First-principles data

At the PBEsol level, a neutral K vacancy defect in KCaCO$_3$F in No. 187 (28 atoms/cell) (remark: doubtful: the moment doesn't fit the electron count, so bands are partly filled on this k-mesh) shows a net spin moment of the cell of 0.778 μB and a largest spin moment on one atom of 0.063 μB. At the PBEsol level, a Zr substitutional on Y in rocksalt YN (with 25% zirconium) (remark: doubtful) shows a net spin moment of the cell of 0.177 μB and a largest spin moment on one atom of 0.066 μB. According to PBE, a neutral As vacancy defect in Al$_2$PAs in No. 156 (36 atoms/cell) (remark: doubtful) has a net spin moment of the cell of 0.332 μB and a largest spin moment on one atom of 0.018 μB. According to PBE+D3, a N substitutional on S in Mg$_2$SSe in No. 166 (1 of 8 replaced) (remark: doubtful: the moment doesn't fit the electron count, so bands are partly filled on this k-mesh) has a net spin moment of the cell of 0.554 μB and a largest spin moment on one atom of 0.183 μB. At the r2SCAN level, a neutral As vacancy defect (site 2 of 5) in InGa$_4$As$_5$ in No. 8 (30 atoms/cell) (remark: doubtful) shows a net spin moment of the cell of 0.988 μB. According to PBE, Si substituting for B in a sheet of BP (1 in 16) (remark: doubtful) has a net spin moment of the cell of 1 μB. At the PBEsol level, a neutral As vacancy in InAlPAs in Cc (32-atom cell) (remark: doubtful) shows a net spin moment of the cell of 0.333 μB and a largest spin moment on one atom of 0.030 μB. According to r2SCAN, a Sn substitutional on Sb in CsHgSb in No. 194 (with 12.5% tin) has a net spin moment of the cell of 0.999 μB and a largest spin moment on one atom of 0.296 μB. At the r2SCAN level, Ge substituting for Ga (site 1 of 2) in In2Ga2Se3Te in P3m1 (under -3% of biaxial strain in the (0001) plane (on the ordered crystal's own axes), 12.5% Ge) (remark: doubtful: the moment doesn't fit the electron count, so bands are partly filled on this k-mesh) shows a net spin moment of the cell of 0.567 μB and a largest spin moment on one atom of 0.084 μB. According to PBE, an Au substitutional on Cd in greenockite (CdS) (-0.8% biaxial strain in the (0001) plane, 1/18 doping) (remark: doubtful) has a net spin moment of the cell of 0.926 μB. At the vdW-DF-cx level, a neutral Ge vacancy defect in Ge$_2$CO$_2$ in No. 119 (25 atoms/cell) shows a net spin moment of the cell of 2 μB and a largest spin moment on one atom of 0.690 μB. According to LDA, a neutral B interstitial in CrSe$_2$ in No. 194 (24-atom simulation cell, +1% equibiaxial strain parallel to (0001)) has a net spin moment of the cell of 0.999 μB and a largest spin moment on one atom of 0.532 μB. At the rev-vdW-DF2 level, a neutral Mo interstitial in 2H-MoS2 in P63/mmc (24-atom cell) shows a net spin moment of the cell of 0.090 μB and a largest spin moment on one atom of 0.036 μB. According to PBE, a H substitutional on O (5-fold site) in RbNa$_2$BO$_3$ in No. 59 (with 16.7% hydrogen) (remark: doubtful) has a net spin moment of the cell of 0.100 μB and a largest spin moment on one atom of 0.003 μB. According to PBEsol, a neutral P vacancy defect (site 1 of 5) in GaB$_4$P$_5$ in No. 8 (30 atoms/cell) (remark: doubtful: the moment doesn't fit the electron count, so bands are partly filled on this k-mesh) has a net spin moment of the cell of 0.669 μB and a largest spin moment on one atom of 0.118 μB. According to PBE, a neutral Ge vacancy defect (next to 4 Ge) in SiGe$_7$ in No. 215 (32 atoms/cell) has a net spin moment of the cell of 0.000 μB and a largest spin moment on one atom of 0.000 μB. At the PW91+U level, a Ti substitutional on Al in YInAlN$_3$ in No. 156 (1 of 9 replaced) (remark: doubtful) shows a net spin moment of the cell of 0.491 μB and a largest spin moment on one atom of 0.291 μB. According to r2SCAN, a N substitutional on O (site 2 of 4) in Li$_4$SiO$_4$ in No. 2 (1 of 16 replaced) has a net spin moment of the cell of 1 μB and a largest spin moment on one atom of 0.520 μB. According to SCAN, S substituting for Cl in LiCl in R-3m (under +1% of biaxial strain in the (111) plane, 6.25% S) has a net spin moment of the cell of 1 μB and a largest spin moment on one atom of 0.435 μB. At the r2SCAN level, a Sb substitutional on Hf in HfGeO$_4$ in No. 15 (1 of 4 replaced) (remark: doubtful: the moment doesn't fit the electron count, so bands are partly filled on this k-mesh) shows a net spin moment of the cell of 0.780 μB and a largest spin moment on one atom of 0.229 μB. At the LDA level, a neutral Cl self-interstitial in Mg$_3$ICl$_5$ in No. 157 (27 atoms/cell) shows a net spin moment of the cell of 1 μB and a largest spin moment on one atom of 0.513 μB. At the HSE06 level, Si substituting for P (next to 4 Al) in InGaAl2P4 in P3m1 (25% Si) (remark: doubtful) shows a net spin moment of the cell of 0.000 μB and a largest spin moment on one atom of 0.000 μB. According to r²SCAN+rVV10, a neutral W-on-S antisite defect in tungstenite (WS$_2$) in No. 194 (24 atoms/cell) has a net spin moment of the cell of 2 μB and a largest spin moment on one atom of 1.690 μB. At the PBE level, a neutral Pb vacancy defect in clausthalite (PbSe) (32 atoms/cell) (remark: doubtful) shows a net spin moment of the cell of 0.321 μB and a largest spin moment on one atom of 0.015 μB. At the PBEsol level, a vanadium substitutional on Ti in rutile (TiO$_2$) (1 of 8 replaced) (remark: doubtful) shows a net spin moment of the cell of 1 μB. According to PBEsol, a neutral Zn vacancy (site 4 of 4) in MgZn2Te3 in P3m1 (36-atom cell) (remark: doubtful) has a net spin moment of the cell of 0.008 μB. At the PBEsol level, a neutral Li-on-Nb antisite defect in ferroelectric LiNbO$_3$ in No. 161 (40 atoms/cell) shows a net spin moment of the cell of 4 μB and a largest spin moment on one atom of 0.769 μB. At the RPBE level, a C substitutional on N in Ge$_3$N$_4$ in No. 220 (with 12.5% carbon) (remark: doubtful: the moment doesn't fit the electron count, so bands are partly filled on this k-mesh) shows a net spin moment of the cell of 0.669 μB and a largest spin moment on one atom of 0.167 μB. According to PBE, Bi substituting for Te (site 2 of 3) in Be2Zn3Se2Te3 in Cm (1 in 9) (remark: doubtful: the moment doesn't fit the electron count, so bands are partly filled on this k-mesh) has a net spin moment of the cell of 0.556 μB and a largest spin moment on one atom of 0.072 μB. At the PBE+D3(BJ) level, a Br substitutional on S in HfSSe in No. 156 (1 of 9 replaced) (remark: doubtful) shows a net spin moment of the cell of 0.015 μB and a largest spin moment on one atom of 0.001 μB. At the PBEsol level, an Al substitutional on Ge (site 2 of 2) in Ge$_3$SiO$_8$ in No. 5 (1 of 6 replaced) shows a net spin moment of the cell of 1 μB and a largest spin moment on one atom of 0.166 μB. At the PBEsol level, a neutral Mn-on-Rh antisite defect in LiMnRhO$_4$ in No. 74 (28 atoms/cell) shows a net spin moment of the cell of 14 μB and a largest spin moment on one atom of 2.627 μB.